Calculated properties

ordered Cd₀.₅Zn₀.₅S₀.₂₅Te₀.₅Se₀.₂₅ in Pm was studied in PET-OMAD-S (machine-learned potential), where its E_f equals -0.48 eV/atom.
Within MACE-MPA-0 (machine-learned potential), Tl₂SiSe₃ in P1̄ is found to have an E_f of -0.50 eV/atom.
Ir₃RhIn₄ in Im3̄m was studied in r²SCAN, where its E_f equals -0.22 eV/atom.
Within r2SCAN+D3(BJ)-ATM, KRhS₂ in P3̄m1 is found to have an E_f of -1.02 eV/atom.